DFT results

We ran hybrid DFT (HSE06) on C12H17NOZn in P-1 and found that its calculated least direct gap is 2.92 eV and its calculated band gap with spin-orbit coupling is 2.86 eV.
We ran hybrid DFT (HSE06) on MgVBO4 in Cmcm and found that its calculated least direct gap is 3.34 eV.
When EuBi2O4Br in P4/mmm is calculated with hybrid DFT (HSE06), the calculated least direct gap is 2.23 eV.
We ran hybrid DFT (HSE06) on Eu3Ir2H12 in P-3m1 and found that its calculated least direct gap is 1.89 eV.
We ran hybrid DFT (HSE06) on Rb3HgZn2F9 in P-3m1 and found that its calculated least direct gap is 4.59 eV, its calculated band gap with spin-orbit coupling is 4.18 eV and its calculated least direct gap with spin-orbit coupling is 4.53 eV.
We ran hybrid DFT (HSE06) on Rb2ScPuO6 in Fm-3m and found that its calculated least direct gap is 2.84 eV.
We ran GW (G0W0 from r2SCAN) on AuInTe2 in I-42m and found that its calculated least direct gap is 2.05 eV, its quasiparticle weight at valence top is 0.77, its quasiparticle weight at conduction bottom is 0.79, its calculated band gap with spin-orbit coupling is 1.92 eV and its calculated least direct gap with spin-orbit coupling is 1.92 eV.
When TbMo2SbO9 in C2/c is calculated with hybrid DFT (HSE06) (remark: 4f levels left out), the calculated least direct gap is 4.28 eV, the calculated band gap with spin-orbit coupling is 4.22 eV and the calculated least direct gap with spin-orbit coupling is 4.27 eV.
When C16H14CoN4O2S2 in P-1 is calculated with hybrid DFT (HSE06), the calculated least direct gap is 2.79 eV.
We ran hybrid DFT (HSE06) on Ba2FeMoO6 in Immm and found that its calculated least direct gap is 1.11 eV.
We ran hybrid DFT (HSE06) on Ag2TcBr6 in R-3 and found that its calculated least direct gap is 2.09 eV.
We ran hybrid DFT (HSE06) on TiGeMoO6 in P-31c and found that its calculated least direct gap is 1.58 eV.
When Bi4Te2O9Br2 in P4mm is calculated with r2SCAN+rVV10, the calculated least direct gap is 2.65 eV and the calculated band gap with spin-orbit coupling is 2.14 eV.
When Sc2S3 in C2/m is calculated with GW (G0W0 from r2SCAN), the calculated least direct gap is 2.95 eV, the quasiparticle weight at valence top is 0.76 and the quasiparticle weight at conduction bottom is 0.76. Experiment gives Sc2S3 (Fddd) a band gap of 2.78 eV.
We ran hybrid DFT (HSE06) on TlAgV2O6 in C2/c and found that its calculated least direct gap is 3.61 eV, its calculated band gap with spin-orbit coupling is 3.54 eV and its calculated least direct gap with spin-orbit coupling is 3.57 eV.
We ran hybrid DFT (HSE06) on YAlTeO6 in P-31c and found that its calculated least direct gap is 5.76 eV, its calculated band gap with spin-orbit coupling is 5.64 eV and its calculated least direct gap with spin-orbit coupling is 5.76 eV.
When C30H32N2O2S2Si2 in P-1 is calculated with hybrid DFT (HSE06), the calculated least direct gap is 2.44 eV and the calculated band gap with spin-orbit coupling is 2.44 eV.
When Hg2Br3F in C2/m is calculated with hybrid DFT (HSE06), the calculated least direct gap is 3.47 eV, the calculated band gap with spin-orbit coupling is 3.19 eV and the calculated least direct gap with spin-orbit coupling is 3.38 eV.
When Tl2Cr2TiSe6 in C2/m is calculated with hybrid DFT (HSE06), the calculated least direct gap is 0.98 eV and the calculated band gap with spin-orbit coupling is 0.69 eV.
We ran hybrid DFT (HSE06) on LiPdF5 in C2/c and found that its calculated least direct gap is 2.42 eV and its calculated band gap with spin-orbit coupling is 2.43 eV.
When C5H9Br3O2 in P21/m is calculated with hybrid DFT (HSE06), the calculated least direct gap is 4.35 eV and the calculated band gap with spin-orbit coupling is 4.00 eV.
When CuMoO4 in P21/c is calculated with DFT (r2SCAN), the calculated least direct gap is 1.53 eV.
When Na2LiCdCl5 in Cmc21 is calculated with hybrid DFT (HSE06), the calculated least direct gap is 5.28 eV and the calculated band gap with spin-orbit coupling is 5.13 eV.
When Li2AgPuBr8 in P-1 is calculated with r2SCAN+rVV10, the calculated least direct gap is 0.29 eV and the calculated band gap with spin-orbit coupling is 0.23 eV.
We ran hybrid DFT (HSE06) on K2TcI4Cl2 in C2/m and found that its calculated least direct gap is 1.95 eV.
We ran r2SCAN+U+rVV10 on Fe2(NH3)10OCl4·8NH3 in P-1 and found that its calculated least direct gap is 3.06 eV.
When Ra2OBrF in P3m1 is calculated with hybrid DFT (HSE06), the calculated least direct gap is 3.99 eV, the calculated band gap with spin-orbit coupling is 3.45 eV and the calculated least direct gap with spin-orbit coupling is 3.98 eV.
When Ba5Sb2P in C2/c is calculated with hybrid DFT (HSE06), the calculated least direct gap is 0.34 eV.
We ran hybrid DFT (HSE06) on C6H8Cl2O4Pb2 in P21/c and found that its calculated least direct gap is 5.10 eV, its calculated band gap with spin-orbit coupling is 4.32 eV and its calculated least direct gap with spin-orbit coupling is 4.51 eV.
When Fr3KCl4 in Cmmm is calculated with r2SCAN+rVV10, the calculated least direct gap is 4.78 eV, the calculated band gap with spin-orbit coupling is 4.44 eV and the calculated least direct gap with spin-orbit coupling is 4.61 eV.
We ran hybrid DFT (HSE06) on Co2In2O7 in I41/amd and found that its calculated least direct gap is 1.88 eV.
We ran DFT (r2SCAN) on Ca8AuP5 in I-4 and found that its calculated least direct gap is 1.52 eV and its calculated band gap with spin-orbit coupling is 1.08 eV.